r2SCAN run on ordered Hf0.5Zr0.5C [P4/nmm] (remark: doubtful: it includes the strain energy of another functional's geometry) finished: formation energy from the elements = -1.1 eV atom⁻¹
MS2 run on Au2GaSb [Pmn21] (remark: doubtful: it includes the strain energy of another functional's geometry) finished: formation energy from the elements = -0.1 eV atom⁻¹
optB88-vdW run on Mn2IrCoGe2 [P-6m2] (remark: doubtful: it includes the strain energy of another functional's geometry) finished: formation energy from the elements = 0.0 eV atom⁻¹
PET-OMat-S (machine-learned potential) run on GaAl5P3As3 [P3m1] finished: formation energy from the elements = -0.5 eV atom⁻¹
PBE+D3(BJ) run on ordered SnS0.25Se1.75 [Pm] finished: formation energy from the elements = -0.2 eV atom⁻¹
MACE-MPA-0+D3(BJ) (machine-learned potential) run on Bi2S2Te [I41md] finished: formation energy from the elements = -0.1 eV atom⁻¹
PBEsol run on zinc manganite [I41/amd] finished: formation energy from the elements = -1.7 eV atom⁻¹; vs observed: formation enthalpy -1337 kJ/mol (hetaerolite, 298.15 K)
PET-OMat-S (machine-learned potential) run on Ta3Zr3Sb2 [Pmm2] finished: formation energy from the elements = -0.2 eV atom⁻¹
revPBE run on VNi4Si10 [R-3m] finished: formation energy from the elements = -0.2 eV atom⁻¹
PBE+D3(BJ) run on In2GaAlAs4 [P3m1] (remark: doubtful: it includes the strain energy of another functional's geometry) finished: formation energy from the elements = -0.2 eV atom⁻¹
MACE-MPA-0 (machine-learned potential) run on ScSn2BiO6 [P4/mmm] finished: formation energy from the elements = -1.6 eV atom⁻¹
PET-MAD-S 1.6 (machine-learned potential) run on Al3NPAs [P3m1] finished: formation energy from the elements = -0.6 eV atom⁻¹
PBE run on BaNiAuAl2 [P4/nmm] finished: formation energy from the elements = -0.4 eV atom⁻¹
rVV10 run on AlBCTe [P3m1] finished: formation energy from the elements = 0.4 eV atom⁻¹
PBEsol run on Ca2FeNbO6 [P4/mmm] finished: formation energy from the elements = -2.6 eV atom⁻¹
PBE run on chromium(III) oxychloride, 2D slab (remark: doubtful: it includes the strain energy of another functional's geometry) finished: formation energy from the elements = -1.6 eV atom⁻¹
AM05 run on In2SiGeO7 [Cm] (remark: doubtful: it includes the strain energy of another functional's geometry) finished: formation energy from the elements = -1.9 eV atom⁻¹
PET-OMAD-S (machine-learned potential) run on enargite-type copper thiophosphate finished: formation energy from the elements = -0.3 eV atom⁻¹
r2SCAN run on HgMg2S3 [P63mc] (remark: doubtful: it includes the strain energy of another functional's geometry) finished: formation energy from the elements = -1.2 eV atom⁻¹
PBE+D3(BJ) run on TaPI [P3m1] finished: formation energy from the elements = -0.4 eV atom⁻¹
PBEsol run on TaWCo6 [P4/mmm] finished: formation energy from the elements = -0.2 eV atom⁻¹
r2SCAN run on Mg2PBr [R3m] (remark: doubtful: it includes the strain energy of another functional's geometry) finished: formation energy from the elements = -0.9 eV atom⁻¹
PBE run on ZrCr2Nb2N5 [Imm2] (remark: not the ground state) finished: formation energy from the elements = -0.9 eV atom⁻¹
PBEsol run on spinel ZnIn2O4 [Fd-3m] finished: formation energy from the elements = -1.6 eV atom⁻¹
SevenNet-0 (machine-learned potential) run on TiSiAs2O [Cm] (remark: doubtful: it relaxed to a cell whose proportions differ from the given one's by over 8%) finished: formation energy from the elements = -1.0 eV atom⁻¹
MACE-MPA-0 (machine-learned potential) run on Ga6N5As [P3m1] finished: formation energy from the elements = -0.4 eV atom⁻¹
PBEsol run on Si2GeP4 [P21/m] (remark: doubtful: it includes the strain energy of another functional's geometry) finished: formation energy from the elements = 0.1 eV atom⁻¹
PBE+U run on V3Pd2O9 [Cc] finished: formation energy from the elements = -1.8 eV atom⁻¹
PBEsol run on tungsten diselenide, 2D slab finished: formation energy from the elements = -0.5 eV atom⁻¹
PBE run on YNbCoZn [Amm2] finished: formation energy from the elements = 0.0 eV atom⁻¹
PBEsol run on Sn2Si3C4Ge [R3m] finished: formation energy from the elements = 0.4 eV atom⁻¹
PBE+D3(BJ) run on TaPt3Se8 [P2/m] finished: formation energy from the elements = -0.4 eV atom⁻¹